When KCl3 (potassium trichloride) (#62) is calculated with DD-r2SCANH, the calculated E_g is 5.38 eV.

We ran r2SCAN+rVV10 on AgAsS2 (Cmc21) and found that its calculated E_g is 0.80 eV. Experiment gives AgAsS2 (phase not stated) a band gap of 2.11 eV (295 K, indirect, polarization parallel to crystal axis, indirect absorption edge).

We ran HSE06 on Hg2Te3O8 (#15) and found that its calculated E_g is 3.45 eV.

When CaAc2HfS6 (P21/c) is calculated with HSE06, the calculated E_g is 3.14 eV.